Simulation summary

| Compound | Space group | Case | Functional | Remark | Result |
|---|---|---|---|---|---|
| In₃AlAs₄ | P4̄3m, #215 | Cl in an interstitial position (Clᵢ), ordered phase of the alloy | r²SCAN+rVV10 with HSE06 band edges | a lower state may be missing; unreliable, as a larger cell changes the relaxation energy greatly | relaxation energy for hole capture in charge state -1 0.79 eV |
| LiNbO3-type LiTaO₃ | - | As-on-Li substitution (As(Li)) | DD-RSH-CAM | - | (+2/+4) level relative to the valence band maximum 3.89 eV; (+2/+4) level's depth below the conduction band minimum 2.73 eV |
| Cu₂Al₃ | P3̄m1, #164 | Cu_Al-V_Al pair | RPBE | not checked against measurements; its lowest form is Cu vacancy plus 2 × Cu on Al's site | binding energy (> 0 is attractive) for Cu vacancy and 2 × Cu on Al's site 0.29 eV |
| gas-phase reaction GeMe3(NEtMe) → GeHMe3 + MeN=CHMe | - | - | CCSD(T)//PBE0-D3(BJ) | not checked against measurements | one-step activation enthalpy at 298 K 317.3 kJ/mol |